Computed values

## La4Bi2AsN2 (space group C2/m), (010) surface, 4.2 Å film
GGA-PBEsol results
electronic DOS in a window of about ±0.2 eV centered on the Fermi energy: 0.751 states/eV per atom

## BiSb3Se4Te2 (space group Cm, #8), 2D sheet, 1 ML
HSE06+D3 results
calculated minimum direct band gap: 1.470 eV

## CaIrPtSi2 (space group P4/nmm), (100) surface, 6.1 Å film
r2SCAN+SOC results
electron work function: 4.11 eV

## V3Cr4 intermetallic (space group R-3, #148), Mn substitutional on Cr (Mn_Cr) (next to 8 Cr), 1 of 16 replaced
rMS-RPBEl results
remark: doubtful: it includes the strain energy of another functional's geometry
substitution energy E_sub: -0.22 eV